DFT results

SrMn<sub>2</sub>Co<sub>2</sub>Al<sub>2</sub>Ge<sub>2</sub> (space group P4mm, No. 99) / DFT (r2SCAN) / maximum spin polarization of the current over all directions: 9 % / largest altermagnetic splitting between spin-up and spin-down bands: 0.68 eV / mean altermagnetic spin-splitting energy ⟨ΔE⟩: 0.173 eV / energy by which the lowest altermagnetic ordering is favored over its best non-AM competitor: 0.0 meV per magnetic atom
LuAg3Br6 (space group P21/c) / r2SCAN+rVV10 / calculated energy gap: 2.46 eV
Al<sub>2</sub>MoSe<sub>4</sub> (space group P1, No. 1) / r2SCAN+rVV10 / calculated min. direct gap: 0.19 eV
Cu<sub>2</sub>Zr<sub>2</sub>O<sub>5</sub> (space group P2<sub>1</sub>/c, No. 14) / DFT (r2SCAN) / D<sub>calc</sub>: 5.32 g/cm³ / energy relative to competing phases: 70 meV atom⁻¹ / atomisation energy per atom: 6.30 eV atom⁻¹
LiGdHfO4 (space group Pnma) / DFT (r2SCAN) / formation energy from the elements: -3.45 eV atom⁻¹
Mo3N4 (space group P-31m) / DFT (r2SCAN) / magnetization M: 0.00 μB per atom
HfVO<sub>4</sub> (space group I4<sub>1</sub>/a, No. 88) / DFT (r2SCAN) / D<sub>calc</sub>: 7.73 g/cm³ / energy relative to competing phases: 43 meV atom⁻¹ / atomisation energy per atom: 6.91 eV atom⁻¹
Sb<sub>2</sub>Si<sub>3</sub>S<sub>6</sub> (space group P-1, No. 2) / an optimally tuned hybrid (PBE-based) / tuned fraction of short-range exact exchange: 25.7 % / second central moment of the Wannier function used in the tuning procedure: 2.66 Å²